Computed values

We ran HSE03 on Pb₄SnS₄Te (112̄0) in No. 160 (thickness t = 8.5 Å) (remark: doubtful: the cells may differ in a second way, such as a distortion that only some of them made, so their differences needn't come from the stated change) and found that its computed Eg (direct) is 1.499 eV.
When the (001) surface of MgBi2 in C2/m (8.6 Å film) is calculated with DFT (LDA), the surface energy γ is 0.36 J m-2.
We ran DFT-r2SCAN on intermetallic Rh₂Co in No. 164 and found that its mean atomic volume is 13.0 Å3/atom.
When the (101) surface plane of titanium telluride Ti₅Te₄ in No. 87 (thickness t = 10.3 Å) is calculated with DFT (LDA) (remark: doubtful: it includes the strain energy of another functional's geometry), the surface energy γ is 1.38 J m-2.
We ran SCAN+rVV10 on the neutral Mg vacancy in MgLa₂CBi in No. 123 (vs. pure elements, 40 atoms/cell) (remark: doubtful: it includes the strain energy of another functional's geometry) and found that its defect formation enthalpy ΔHf is 0.72 eV.
We ran DFT-PBEsol on a neutral Ru vacancy in YRuGa in P-6m2 (36-atom cell, from the pure elements) and found that its defect formation enthalpy ΔHf is 0.89 eV.
When intermetallic Cu₄Zn₃ in No. 148 is calculated with DFT-r2SCAN, the electronic density of states near the Fermi level (within about 0.4 eV) is 0.250 states/eV per atom.
We ran r²SCAN+D3(BJ) on the neutral S vacancy (site 2 of 5) in zirconium tin platinum sulfide Zr₂Sn₂PtS₁₀ in No. 164 (calculated in a cell of 45 atoms) and found that its average displacement of first-nearest-neighbor atoms away from the defect site is -0.011 Å and its largest displacement magnitude among host-lattice atoms is 0.093 Å.
When substitutional Pt on the Mg site in normal spinel MgAl₂O₄ (1 of 8 replaced) is calculated with r²SCAN+rVV10, the net magnetic moment of the simulation cell (spin only) is 2 μB and the highest spin magnetic moment among all atomic sites is 1.122 μB.
We ran DFT-r2SCAN on intermetallic RuIrCuAl in No. 99 and found that its mean atomic volume is 13.1 Å3/atom.
When the (010) surface plane of gallium germanide Ga₅Ge in No. 65 (thickness t = 11.9 Å) is calculated with DFT (LDA), the surface energy γ is 0.72 J m-2.
We ran DFT-HSE06 on the (0001) surface of CoAl3 in P63/mmc (7.5 Å film) and found that its computed energy band gap is 0.00 eV.
When substitutional W on the Mo site (11-fold site) in intermetallic Mo₃Al₈ in No. 12 (1 of 9 replaced) is calculated with DFT-HSE06, the substitution energy is 0.67 eV.
When a (101) film of Ti5Sb3 (about 7 Å thick, with Hf for the outermost Ti) is calculated with DFT-r2SCAN, the WF is 3.80 eV.
When a neutral Mg-on-Sc antisite (site 1 of 2) in MgSc2MoO6 in R3 (40-atom cell, from the pure elements) is calculated with DFT-r2SCAN, the defect formation enthalpy ΔHf is 2.01 eV.
When Sn substituting for V (12-fold site) in LaVOSe2 in C2/m (1 in 6) is calculated with PBEsol+DMFT, the highest long-lived on-site d-electron moment in the paramagnetic (PM) phase is 2.353 μB and the max. instantaneous d moment is 2.660 μB.
When Li substituting for Sn in rock-salt SnTe in Fm-3m (1 in 16) is calculated with DFT-r2SCAN, the unit-cell edge length a is 6.332 Å, the ⟨dNN⟩ (dopant site, 6-fold coordination) is 3.126 Å and the ΔV_atom/V_atom is -1.783 %.
We ran DFT-PBEsol on intermetallic CaNiGa₄ in No. 51 and found that its lowest optical-branch frequency at the BZ center (negative for an imaginary mode) is 61.32 cm⁻¹.
When the (101̄0) surface plane of iron aluminum germanide Fe₃Al₂Ge in No. 194 (thickness t = 4.2 Å) is calculated with DFT-r2SCAN, the magnetic moment is 1.29 μB/atom.
When intermetallic CoPd (112̄0) in No. 187 (thickness t = 5.3 Å) is calculated with DFT-r2SCAN (remark: doubtful), the spin polarisation near the Fermi level is -51.84 %.
We ran HISS on intermetallic Zr₂TiIr₂In₃ (010) in No. 38 (thickness t = 12.9 Å) and found that its computed energy band gap is 0.00 eV.
When a sheet of platinum vanadium sulfide PtV₂S₆ is calculated with DFT-PBEsol, the electronic density of states near the Fermi level (within about 0.4 eV) is 0.226 states/eV per atom.
We ran DFT (LDA) on intermetallic BaMgCu₂ (112̄0) in No. 166 (thickness t = 9.0 Å) and found that its electronic density of states near the Fermi level (within about 0.2 eV) is 0.591 states/eV per atom.
We ran DFT-PBEsol on intermetallic CsLiTlBi in No. 160 and found that its incompressibility is 17 GPa.
We ran DFT-HSE06 on Sc5Ru4Rh in P4/mmm and found that its electronic density of states near the Fermi level (within about 0.2 eV) is 0.447 states/eV per atom.
We ran PET-OMAD-S (machine-learned potential) on a neutral Sn-on-Pb antisite in Pb2CdSn2S5 in C2/m (30-atom cell, from the pure elements) and found that its defect formation enthalpy ΔHf is 0.16 eV.
We ran DFT-r2SCAN on substitutional As on the S site (site 2 of 2) in Cu₂B₂S₃Se in No. 5 (1 of 12 replaced) and found that its net magnetic moment of the simulation cell (spin only) is 1 μB and its highest spin magnetic moment among all atomic sites is 0.145 μB.
When a (110) film of intermetallic YSc₂Cu (~8 Å thick, indexed on the ordered crystal's axes, outermost Sc replaced by Hf) is calculated with DFT-HSE06, the magnetic moment is 0.25 μB/atom.
When Gd₂Ge₂O₇ in No. 12 is calculated with DFT-PBEsol, the ΘD (elastic) is 365.6 K.
We ran r²SCAN+rVV10 on the neutral Cd vacancy (site 2 of 3) in cadmium zinc oxide Cd₃Zn₄O₇ in No. 160 (calculated in a cell of 42 atoms) (remark: doubtful) and found that its net magnetic moment of the simulation cell (spin only) is 1.971 μB.
We ran DFT-HSE06 on ordered Hg₀.₅Zn₀.₅Se in No. 122 and found that its ΔEf is -0.59 eV per atom.
When the (110) surface of MgPd5Al4 in P4/mmm (4.3 Å film) is calculated with HSEsol, the computed energy band gap is 0.00 eV.